Simulation summary

a collision-limit estimate on r2SCAN-D4//PBE0-D3(BJ) gives the gas-phase reaction [CoCl2]2 → 2 CoCl2 (remark: not checked against measurements; a ground state's spin is unsure) a maximum possible log10 k∞ at 200 °C, k∞ in s⁻¹ of 3.1, a maximum possible log10 k∞ at 300 °C, k∞ in s⁻¹ of 5.6 and a maximum possible log10 k∞ at 400 °C, k∞ in s⁻¹ of 7.4.
transition-state theory on ωB97M-V//r2SCAN+rVV10 predicts that the reaction O-[C3H9Si]* + Ru(EtCp)2 → O-Ru(EtCp)* + [C3H9Si]EtCp (Ru(EtCp)2 = bis(ethylcyclopentadienyl)ruthenium) at a full inhibitor layer of (dimethylamino)trimethylsilane (bound by SiMe3(NMe2) + H* → SiC3H9* + C2H7N; 2.0 per nm²) on β-Si3N4(0001) with 6.0 OH and 6.0 NH per nm² (1.50 nm² cell, gas at 10 Pa) (remark: not checked against measurements; from a constrained structure, not a true saddle; the final products' energy is unknown; the slab has a lower form; with estimated vibrations) has a log10 of the net rate per site in s⁻¹ at 150 °C, for this reaction in the absence of competing ones of -58.5, a log10 of the net rate per site in s⁻¹ at 250 °C, for this reaction in the absence of competing ones of -47.5 and a log10 of the net rate per site in s⁻¹ at 350 °C, for this reaction in the absence of competing ones of -40.1.